Computed values

r2SCAN gives LiCuO2 (space group Pnma) a weighted surface energy of the Wulff shape of 0.64 J m⁻², a percentage area of the main crystallographic form in the equilibrium habit of 53 %, a flatness of the Wulff construction of 1.62, an elongation of the Wulff shape of 2.49, a particle sphericity from the Wulff construction of 0.73 and a formation energy at a particle size of 5 nm of -1.183 eV atom⁻¹.
r2SCAN+rVV10 gives Na6Zn3Si3Se8S4 (space group I-42m, No. 121) (face: (1 0 6)) a weighted surface energy of the Wulff shape of 0.42 J m⁻², a percentage area of the main crystallographic form in the equilibrium habit of 37 %, a flatness of the Wulff construction of 1, an elongation of the Wulff shape of 2.18, a particle sphericity from the Wulff construction of 0.88 and a formation energy at a particle size of 5 nm of -0.907 eV atom⁻¹.
r2SCAN+rVV10 predicts that Rb3Al11O18 (space group P-3m1, No. 164) has a weighted surface energy of the Wulff shape of 0.63 J m⁻², a percentage area of the main crystallographic form in the equilibrium habit of 70 %, a flatness of the Wulff construction of 4.8, an elongation of the Wulff shape of 1, a particle sphericity from the Wulff construction of 0.61 and a formation energy at a particle size of 5 nm of -3.024 eV atom⁻¹.
r2SCAN gives La2ZnGeO2 (space group P63/mmc, No. 194) a weighted surface energy of the Wulff shape of 1.01 J m⁻², a percentage area of the main crystallographic form in the equilibrium habit of 35 %, a flatness of the Wulff construction of 1.04, an elongation of the Wulff shape of 1, a particle sphericity from the Wulff construction of 0.95 and a formation energy at a particle size of 5 nm of -2.206 eV atom⁻¹.
r2SCAN+rVV10 predicts that Li9Sr2Cu19 (space group P-3m1, No. 164) has a weighted surface energy of the Wulff shape of 0.63 J m⁻², a percentage area of the main crystallographic form in the equilibrium habit of 61 %, a flatness of the Wulff construction of 3.01, an elongation of the Wulff shape of 1, a particle sphericity from the Wulff construction of 0.74 and a formation energy at a particle size of 5 nm of 0.128 eV atom⁻¹.
r2SCAN gives orthorhombic perovskite calcium iridate a weighted surface energy of the Wulff shape of 1.07 J m⁻² and a percentage area of the main crystallographic form in the equilibrium habit of 43 %.
r2SCAN+rVV10 gives Rb2ThO3 (space group C2/m, No. 12) a weighted surface energy of the Wulff shape of 0.63 J m⁻², a percentage area of the main crystallographic form in the equilibrium habit of 49 %, a flatness of the Wulff construction of 1.13, an elongation of the Wulff shape of 1.01, a particle sphericity from the Wulff construction of 0.88 and a formation energy at a particle size of 5 nm of -2.689 eV atom⁻¹.
r2SCAN+rVV10 gives Cs2Th5Sb6 (space group R-3m, No. 166) a weighted surface energy of the Wulff shape of 0.28 J m⁻², a percentage area of the main crystallographic form in the equilibrium habit of 71 %, a flatness of the Wulff construction of 5, an elongation of the Wulff shape of 1 and a formation energy at a particle size of 5 nm of -0.810 eV atom⁻¹.
r2SCAN+rVV10 predicts that MgSb8 (space group R-3, No. 148) (remark: with most of the surface rearranged) has a weighted surface energy of the Wulff shape of 0.43 J m⁻², a percentage area of the main crystallographic form in the equilibrium habit of 52 %, a flatness of the Wulff construction of 1, an elongation of the Wulff shape of 1.01, a particle sphericity from the Wulff construction of 0.93 and a formation energy at a particle size of 5 nm of 0.107 eV atom⁻¹.
r2SCAN+rVV10 predicts that Zr3TaN4 (space group Pm-3m, No. 221) has a weighted surface energy of the Wulff shape of 2.02 J m⁻², a percentage area of the main crystallographic form in the equilibrium habit of 70 %, a flatness of the Wulff construction of 1, an elongation of the Wulff shape of 1, a particle sphericity from the Wulff construction of 0.89 and a formation energy at a particle size of 5 nm of -1.570 eV atom⁻¹.
r2SCAN predicts that Zr2Ti2N3 (space group C2/m, No. 12) has a weighted surface energy of the Wulff shape of 1.74 J m⁻², a percentage area of the main crystallographic form in the equilibrium habit of 67 %, a flatness of the Wulff construction of 1.02, an elongation of the Wulff shape of 1.11, a particle sphericity from the Wulff construction of 0.83 and a formation energy at a particle size of 5 nm of -1.567 eV atom⁻¹.
r2SCAN+rVV10 gives AlB2-type yttrium diboride (space group P6/mmm, No. 191) a weighted surface energy of the Wulff shape of 2.08 J m⁻², a flatness of the Wulff construction of 1, an elongation of the Wulff shape of 1.17 and a formation energy at a particle size of 5 nm of -0.452 eV atom⁻¹.